Computed values

rhombohedral ZnScInO4 [R3m, #160], biaxial ε∥ = +2%, (0001) plane by PET-OMAD-S (machine-learned potential) -> mean atomic volume 12.8 A^3/atom
tetragonal ScLaCd6 [P4/mmm, #123] by r2SCAN -> mean atomic volume 23.0 A^3/atom